DFT results

| Formula | Symmetry | System | Theory | Remark | Result | expt. |
|---|---|---|---|---|---|---|
| monoclinic ordered CrBr3.5Cl0.5 | Cm | - | DFT-PBEsol | - | maximum local spin moment 3.109 μB | - |
| hexagonal MnNiGe | P6_3/mmc | parallel spins | hybrid DFT (HSE06) | - | maximum local spin moment 3.851 μB | - |
| CsK2RhO2 | I4/mmm | +3% biaxial strain in the (001) plane | vdW-DF-cx | - | maximum local spin moment 1.271 μB | - |
| cubic Ba2NiO4 | Fd-3m | - | hybrid DFT (HSE06) | - | maximum local spin moment 2.048 μB | - |
| cubic Ni8N | Fm-3m | uniaxial strain ε = +0.5% along [001] | hybrid DFT (HSE06) | - | maximum local spin moment 0.734 μB | - |
| rhombohedral Ca2MgRhO6 | R-3 | (0001) in-plane biaxial strain of -3.6% | DFT (r2SCAN) | not the ground state | maximum local spin moment 1.467 μB; average in-plane normal stress (+ tensile, − compressive) -11.63 GPa | - |
| monoclinic H4MnO2Cl2 | C2/m | uniaxial strain ε = +1.5% along [001] | LDA+U | not the ground state | maximum local spin moment 4.515 μB | - |
| tetragonal ZnMnAsO | P4/nmm | ++−− spin pattern | DFT (LDA) | - | maximum local spin moment 3.263 μB; ΔE vs. the calculation with initially parallel spins -6.729 meV per Mn atom | - |
| NiMoF6 | R-3 | +2.4% uniaxial strain along [0001] | LDA+U | - | maximum local spin moment 1.696 μB | - |
| tetragonal Rb2VF4 | I4/mmm | 120-degree spiral spin configuration | PBEsol+U | - | maximum local spin moment 2.226 μB; ΔE vs. the state converged from a ferromagnetic initial guess -19.09 meV per V atom | - |
| tetragonal NdBiSbO4Cl | I4/mmm | - | hybrid DFT (HSE06) | - | maximum local spin moment 2.828 μB | - |
| monoclinic CsFeI2Br | C2/m | 120-degree spiral spin configuration | DFT-PBEsol | - | maximum local spin moment 3.189 μB; total energy with respect to the ferromagnetically initialised state -2.551 meV per Fe atom | - |
| zircon GdVO4 | - | uniaxial strain ε = -0.8% along [001] | DFT (r2SCAN) | - | maximum local spin moment 6.751 μB; ΔE vs. the undeformed cell 0.802 meV per atom; applied uniaxial stress (σ > 0 for tension) -2.200 GPa | - |
| hexagonal YRu3AlSb | P-6m2 | - | AM05 | - | maximum local spin moment 0.000 μB | - |
| hexagonal RbVBr3 | P6_3/mmc | under uniaxial strain of +1.5% in the [1-100] direction, other dimensions fixed | DFT (LDA) | - | maximum local spin moment 3.105 μB | unstrained RbVBr3 (hexagonal, P63/mmc): ordered moment 1.5 μB (for V, extrapolated to 0 K) |
| tetragonal ScAgCu2F8 | I-4 | +3.6% biaxial (001) strain at constant perpendicular cell length | hybrid DFT (HSE06) | - | maximum local spin moment 0.852 μB; ΔE vs. the undeformed cell 22.13 meV per atom; average in-plane normal stress (+ tensile, − compressive) 7.205 GPa | - |